zincblende GaAs, substitutional Cr impurity at the Ga site, charge -1, spin 2, about Cs symmetry, nucleus: Cr with 4 As at 2.48 to 2.51 Å, part of the defect and with the most spin | r²SCAN on HSE06 geometries (remark: transition-metal guests' couplings missed their lab check; the orbital term is left out, and may be large; in a test radical the isotropic part was over 25% off the all-electron value) | isotropic ⁵³Cr hyperfine coupling constant 4.11 MHz | axial part (A∥ − A_iso)/2 of the ⁵³Cr hyperfine tensor -3.17 MHz
diamond cubic Si (space group Fd-3m), Au on Si's site next to interstitial Cr, charge 0, spin 3/2, about C3v symmetry, nucleus: Cr with 9 Si at 2.51 to 2.75 Å and 1 Au at 2.61 Å, part of the defect and with the most spin | HSE06 (remark: transition-metal guests' couplings missed their lab check; may be spin-contaminated; sensitive to the k-mesh; the orbital term is left out, and may be large) | isotropic ⁵³Cr hyperfine coupling constant 15.3 MHz | axial part (A∥ − A_iso)/2 of the ⁵³Cr hyperfine tensor 0.46 MHz